At the DFT (r2SCAN) level, Co6Ru2FeLa3 (C2/m) shows an average bond length from Ru to its 6 closest atoms of 2.424 Å and an average bond length from Fe to its 6 closest atoms of 2.415 Å.